r²SCAN run on NbRuCoAl in P4mm finished: min. optical phonon freq. at Γ (imag. as negative) = 160.9 1/cm
PET-OMat-S (machine-learned potential) run on GaAl2 in P-3m1, -1.2% biaxial strain in the (0001) plane finished: total energy per atom referenced to zero strain = 0.940 meV atom⁻¹, average of the two in-plane principal stresses (tension taken as positive) = -0.794 GPa
LDA run on FeSe in P63mc (remark: doubtful: it includes the strain energy of another functional's geometry) finished: energy per atom referenced to the P4/nmm structure = 356.5 meV atom⁻¹
PBEsol run on HfTiGe2O8 in Pm finished: lattice parameter a = 6.004 Å, lattice parameter b = 3.776 Å, c-axis lattice parameter = 8.905 Å, mass per unit volume = 4.109 g/cc, average nearest-neighbour interatomic distance = 1.814 Å, β (conventional cell) = 90.06 degrees
RPBE run on SnWO5 in Pmn21 finished: cell volume per atom = 15.1 A^3/atom
r²SCAN run on SnGeSi2O8 in C2, -0.8% uniaxial strain along [100] finished: harmonic average of the effective mass of holes over crystal directions = 3.410 m_e
PBE+U run on In2MnO5 in Cmc21 finished: lattice parameter a = 3.915 Å, lattice parameter b = 10.52 Å, c-axis lattice parameter = 10.47 Å
GW (G₀W₀@PBE) run on SnSi3 in P-4m2 finished: theoretical minimum vertical band gap = 0.932 eV
r²SCAN run on CuBS2 in R3m (remark: doubtful: it includes the strain energy of another functional's geometry) finished: formation energy per atom = -0.22 eV atom⁻¹
MACE-MPA-0 (machine-learned potential) run on MgAgZn2 in Fm-3m finished: cell volume per atom = 16.6 A^3/atom
PBE run on Mg2HfZrO6 in Amm2, at 12 GPa finished: mass per unit volume = 5.273 g/cc, average nearest-neighbour interatomic distance = 1.946 Å, mean distance between the magnesium site and the 12 closest atoms = 2.800 Å
PBE run on BaTi3O6 in P4/mmm, at 6 GPa finished: change in cell volume = -3.263 %
PBEsol run on SnSi3O8 in Immm, -3% biaxial strain in the (010) plane finished: static dielectric constant ε_0 = 11.9
PBE run on Pt4Ge3Si3 in P-6m2, +1% uniaxial strain along [11-20] finished: density of states N(E) averaged over approximately E_F ± 0.2 eV = 0.355 states/eV per atom, total energy per atom referenced to zero strain = 0.323 meV atom⁻¹, stress along the uniaxial loading direction (positive for tension) = 0.696 GPa
RPBE run on Co2RuSi in Fm-3m finished: net spin moment = 1.01 μB/atom
PBE run on InGa2AlO6 in Cm finished: minimum first-shell distance around Al = 1.913 Å, distance from Al to its farthest first-shell neighbor = 2.092 Å